DFT results

r²SCAN gives Zr3FeRh2 (P4/mmm) a ⟨V_Bader⟩(Zr) of 14.0 Å^3, a ⟨V_Bader⟩(Fe) of 18.3 Å^3 and a ⟨V_Bader⟩(Rh) of 21.8 Å^3.
r²SCAN predicts that Sm2Tl (Pmmn) has a real part of the dielectric function at 633 nm of 1.8 and an Im(ε) at 633 nm of 18.